Calculated properties

Compound, Symmetry, Theory, Remark, Mixing enthalpy with respect to Pnnm FeN2 and Pnnm FeS2 [meV per atom]
FeSN, Pmn21, GGA-PBEsol, doubtful: the cell and its end members may not have kept one structure, 147.8